Computed values

We ran rev-vdW-DF2 on ScGe$_{2}$SbS$_{5}$ (P3m1, no. 156) and found that its mean atomic volume is 21.4 A^3/atom.
When ordered FeSn$_{0.125}$Ge$_{0.125}$Si$_{0.75}$ (R3, no. 146) is calculated with PET-OMat-S (machine-learned potential), the mean atomic volume is 11.9 A^3/atom.